{"compound": "Na₃TaSe₄", "space_group": "I4̄3m", "method": "PET-OMat-S (machine-learned potential)", "formation energy [eV/atom]": -1.0}
{"compound": "A15 Nb₃Ga", "system": "-1.5% uniaxial strain along [001]", "method": "PET-OMAD-S (machine-learned potential)", "strain energy [meV atom⁻¹]": 2.187, "stress along the uniaxial loading direction (positive for tension) [GPa]": -2.893}